Calculated properties

Al8AsP3Sb4 in R3m / PBEsol / hole effective mass (harmonic mean over directions) 0.219 m_0
orthorhombic NbBiPb2O6 in Pmm2 / r²SCAN+rVV10 (remark: doubtful) / hole effective mass (harmonic mean over directions) 1.406 m_0
rhombohedral Al2YLaO6 in R32, ε_biax = -2.4% in the (0001) plane / PBE (remark: doubtful) / hole effective mass (harmonic mean over directions) 1.642 m_0
tetragonal AlGa2N3 in I-4m2 / r2SCAN / hole effective mass (harmonic mean over directions) 0.516 m_0 / Voigt–Reuss–Hill shear modulus 118.3 GPa / modulus of elasticity (Hill average) 296.8 GPa / C11 397.3 GPa / C12 52.69 GPa
monoclinic PbSnSiO6 in P2 / PBE (remark: doubtful) / hole effective mass (harmonic mean over directions) 5.069 m_0
monoclinic GeSi2N4 in Cc, ε_biax = -1.5% in the (001) plane / PBEsol (remark: doubtful) / hole effective mass (harmonic mean over directions) 1.281 m_0
Cd2Sb2O7 in Fd-3m, +1% uniaxial strain along [001] / PBEsol (remark: doubtful: the differences between the cells may be largely numerical noise or rounding) / hole effective mass (harmonic mean over directions) 2.752 m_0
calcite lutetium orthoborate, ε_biax = +1% in the (0001) plane / PBEsol / hole effective mass (harmonic mean over directions) 1.275 m_0 / strain energy per atom 1.780 meV atom⁻¹ / mean in-plane normal stress in the tension-positive convention 2.752 GPa
hexagonal ordered GaSe0.5S0.5 in P6_3mc / r2SCAN / hole effective mass (harmonic mean over directions) 0.362 m_0
ordered In0.5Ga0.5S, sheet / PBE (remark: doubtful) / hole effective mass (harmonic mean over directions) 3.989 m_0
KLi7O4 in P-43m / PBE+D3(BJ) / hole effective mass (harmonic mean over directions) 3.191 m_0
GaSc6AlN8 in Pmm2 / PBE / hole effective mass (harmonic mean over directions) 0.389 m_0